Simulation summary

[r2SCAN] tetragonal strontium copper cobalt nitride (Sr2Cu3Co2N3) (P4/nmm) (remark: the magnetic order is undecided): largest local moment = 1.75 μB, saturation magnetisation μ_0M_s = 0.00 T, modulus of the electron spin polarization P(EF) = 0.00 %
[r2SCAN+rVV10] monoclinic yttrium tin vanadium sulfide (YSnVS5) (P2_1/m): largest local moment = 1.87 μB, saturation magnetisation μ_0M_s = 0.00 T, energy by which FM order is favored over the best competing order = -6 meV per magnetic atom
[PBEsol] CaFeN (P42/mmc): largest local moment = 1.79 μB, saturation magnetisation μ_0M_s = 0.00 T, modulus of the electron spin polarization P(EF) = 0.00 %, energy by which FM order is favored over the best competing order = -166 meV per magnetic atom
[r2SCAN] Mn2NiCuSb2 (F-43m): largest local moment = 4.17 μB, saturation magnetisation μ_0M_s = 0.98 T, modulus of the electron spin polarization P(EF) = 99 %, energy by which FM order is favored over the best competing order = 20 meV per magnetic atom
[r2SCAN+rVV10] LuMgTiH7 (Pm): largest local moment = 0.53 μB, saturation magnetisation μ_0M_s = 0.00 T, modulus of the electron spin polarization P(EF) = 1 %
[r2SCAN] orthorhombic zinc niobium fluoride (ZnNbF6) (Pmn2_1) (remark: the magnetic order is undecided): largest local moment = 0.53 μB, saturation magnetisation μ_0M_s = 0.12 T, energy by which FM order is favored over the best competing order = 0.0 meV per magnetic atom
[r2SCAN+rVV10] 2H-NbSe2 (P63/mmc) (remark: the magnetic order is undecided): largest local moment = 0.54 μB, saturation magnetisation μ_0M_s = 0.15 T, modulus of the electron spin polarization P(EF) = 55 %, energy by which FM order is favored over the best competing order = 2 meV per magnetic atom
[r2SCAN] orthorhombic intermetallic ZrMnSn (Pnma): largest local moment = 3.76 μB, saturation magnetisation μ_0M_s = 0.00 T, modulus of the electron spin polarization P(EF) = 0.00 %, energy by which FM order is favored over the best competing order = -35 meV per magnetic atom
[r2SCAN] tetragonal intermetallic Li2Co2Pt5Ga3 (P4/nmm) (remark: the magnetic order is undecided): largest local moment = 2.00 μB, saturation magnetisation μ_0M_s = 0.26 T, modulus of the electron spin polarization P(EF) = 9 %, energy by which FM order is favored over the best competing order = 2.7 meV per magnetic atom
[r2SCAN+rVV10] trigonal vanadium aluminum arsenide (V2AlAs3) (P3m1): largest local moment = 2.18 μB, saturation magnetisation μ_0M_s = 0.00 T, modulus of the electron spin polarization P(EF) = 0.00 %, energy by which FM order is favored over the best competing order = -57.7 meV per magnetic atom
[r2SCAN+rVV10] monoclinic aluminum titanium sulfide (AlTiS3) (C2/m): largest local moment = 0.86 μB, saturation magnetisation μ_0M_s = 0.00 T, energy by which FM order is favored over the best competing order = -27 meV per magnetic atom
[HSE06] cubic iron iridium oxide (Fe3IrO6) (Ia-3): largest local moment = 3.98 μB, saturation magnetisation μ_0M_s = 0.00 T